Simulation summary

| crystal | symmetry | method | net magnetic moment [μB per atom] |
|---|---|---|---|
| hexagonal Al9Mn2Sr | P6/mmm | r2SCAN | 0.3 |